According to DFT (PBEsol), In3GaO6 (space group Cmc21) (at 12 GPa) (remark: doubtful) has a one-third of the trace of the high-frequency dielectric tensor of 4.863 and an orientationally averaged refractive index in the long-wavelength limit of 2.205.
At the DFT (PBEsol) level, IrRh3P4S4 (space group R3) shows a one-third of the trace of the high-frequency dielectric tensor of 16.48 and an orientationally averaged refractive index in the long-wavelength limit of 4.060.